1. Sr2ZnSbAs [#36]: r2SCAN+rVV10 elastic constant C44 17.0 GPa, elastic constant C55 35.7 GPa, elastic constant C66 35.0 GPa
2. Ni3Si4 [C2/m]: r²SCAN elastic constant C46 10.8 GPa